DFT results

We ran r2SCAN meta-GGA on In4GaAs2N3 (C2/m) (remark: doubtful: the cell and its end members may not have kept one structure) and found that its mixing enthalpy with respect to I4/m In4GaN5 and I4/m In4GaAs5 is 224.1 meV per atom.
We ran SCAN+rVV10 on In4GaAs4N (#87) (remark: doubtful: it includes the strain energy of another functional's geometry) and found that its mixing enthalpy with respect to I4/m In4GaN5 and I4/m In4GaAs5 is 99.66 meV per atom.